Calculated properties

When rutile TiO2 with 2 Al for Ti and 1 O vacancy in 8 formula units (lowest arrangement found, (110) film at -1% biaxial strain, space group Cm, the ideal rutile cell's axes a ≤ b) is calculated with PBEsol on r2SCAN+rVV10 geometries (remark: not checked against measurements), the mean Al Born charge Z* parallel to a is 3.43 e, the avg. Al Born effective charge (BEC, bb component) is 3.43 e, the average dynamical effective charge of aluminum in the c direction is 3.49 e, the mean Ti Born charge Z* parallel to a is 5.13 e, the avg. Ti Born effective charge (BEC, bb component) is 5.13 e and the average dynamical effective charge of titanium in the c direction is 6.33 e.